Calculated properties

Crystal	Symmetry	Theory	Result
NdSmGeI2	P3m1	r²SCAN+rVV10	distance to the next valence band 0.00 eV
Tl3AgU2Te6	C2/m	r²SCAN+rVV10	mean Bader charge (Tl) 0.47 e; mean Bader charge (Ag) 0.30 e; mean Bader charge (U) 1.72 e; mean Bader charge (Te) -0.86 e
Hf3Ni3PdAs4	Pm	r2SCAN	nearest neighbours (Ni–As) 2.34 Å; nearest neighbours (Pd–As) 2.50 Å; nearest neighbours (Hf–As) 2.59 Å
Ca4InGe4	C2/c	r2SCAN	states at the Fermi level 0.24 per eV per atom